We ran RPBE at r²SCAN's lattice on the (Zr_Hf–C_O) defect complex in monoclinic hafnia (charge state +4, 3-fold coordinated O site, C1 symmetry) and found that its mean distance from C to 2 O neighbours (for the defect's C) is 1.323 Å. When the (Hf_Si–C_Si) defect complex in alpha-quartz silicon dioxide (q = +1, point group C1) is calculated with r2SCAN, the mean distance from C to 2 O neighbours (for the defect's C) is 1.268 Å and the net spin moment is 1 μB. When the C_O defect in α-aluminum oxide (space group R-3c) (q = +3, point group C1) is calculated with RPBE at r²SCAN's lattice, the mean distance from C to 2 O neighbours (for the defect's C) is 1.443 Å. We ran RPBE at r²SCAN's lattice on the (Mg_Ga–C_O) defect complex in beta-gallium(III) oxide (space group C2/m) (+2 charge state, on 6-fold gallium and 3-fold oxygen sites, in C1 symmetry) and found that its mean distance from C to 2 O neighbours (for the defect's C) is 1.399 Å.